DFT results

1. rutile germanium(IV) oxide in P4₂/mnm, Cr_Ge defect, charge -1, spin 3/2, about D2h symmetry, nucleus: Ge with 6 O at 1.86 to 1.94 Å, 3.41 Å from the atom with the most spin, mean of 4 alike: PBEsol on HSE06 geometries (remark: the isotropic part lacks core polarization) isotropic hyperfine coupling A_iso of the ⁷³Ge nucleus -2.70 MHz, b(⁷³Ge) (hyperfine tensor with A∥ = a + 2b) -0.10 MHz
2. diamond-cubic germanium in Fd3̄m, (Oᵢ + S_Ge) complex, at the measured lattice, charge +1, spin 1/2, about C1 symmetry, nucleus: Ge with 3 Ge at 2.43 to 2.45 Å, with the most spin: DD-PBE0 on HSE06 geometries (remark: the isotropic part lacks core polarization) isotropic hyperfine coupling A_iso of the ⁷³Ge nucleus -132 MHz, b(⁷³Ge) (hyperfine tensor with A∥ = a + 2b) -16.1 MHz